r²SCAN, static, by perturbation theory run on ZnCN2 (I-42d) finished: static powder d_eff = 0.22 pm/V, max. static d_eff (all polarizations parallel) = 0.30 pm/V
r2SCAN run on Sc3HfC2 (R-3m) finished: width of the hyperbolic energy window = 0.00 eV, chroma C* = 24, lightness L* = 74, redness (a*) = -9, b* value = 22, minimum principal-axis plasma energy ħω_p,min = 2.44 eV
r²SCAN+rVV10 run on BaPbCl2F2 (P4mm) finished: ρ_calc = 5.85 g/cm3, energy relative to competing phases = 13 meV/atom, cohesive energy of the solid = 4.51 eV atom⁻¹
r2SCAN run on InAlTe3 (Cc) finished: E_form = -0.51 eV atom⁻¹